DFT results

Compound, Symmetry, Case, Functional, Remark, Result
amorphous In-Ga-O with In:Ga = 2:1, -, "In atom (bonded to 5 O at 1.99 to 2.23 Å), melt-quench model no. 1, without defects", LAK on r²SCAN geometries, "such values missed their lab check, which had only other elements; a learned potential made the glass; the sign means little, as η is near 1", C_Q(¹¹⁵In) 209 MHz
diamond-cubic Ge, Fd-3m, "Ru on Ge's site, net spin 0 μB at charge 0 and 1 μB at charge -1", DD-r²SCAN, one charge would lose its carrier to a band; such values missed their lab check, full width at half maximum of the emission band at 0 K for hole capture at charge -1 0.08 eV
Au, "Fm-3m, cubic", "unsupported (110) film with a thickness of 3.06 nm, made, 21-monolayer film, J ∥ [1-10], 300 K", PBEsol + non-self-consistent spin-orbit coupling on rescaled r²SCAN geometries, not checked against measurements, ballistic Landauer conductance per unit width at μ − EF = -0.2 eV 34.6 G₀/nm; ballistic Landauer conductance per unit width at μ − EF = -0.1 eV 34.8 G₀/nm; ballistic Landauer conductance per unit width at μ − EF = +0.1 eV 36.2 G₀/nm; ballistic Landauer conductance per unit width at μ − EF = +0.2 eV 36.2 G₀/nm
"La,Ti-codoped polar orthorhombic (Pca2_1) ZrO2 with La on 6.25% and Ti on 3.12% of the cation sites and compensating vacancies on 1.56% of the O sites", -, "cell relaxed to zero stress, single Zr29La2TiO63 SQS, all units switched together through Pbcm, oxygen penetrating the cation planes", DFT (LDA), the same calculation in r2SCAN+rVV10 missed its lab check; real films switch at far lower fields, "homogeneous-switching coercive field from the path's steepest slope, forward 14.0 MV/cm; intrinsic Ec from the steepest slope of the path (backward) 14.1 MV/cm"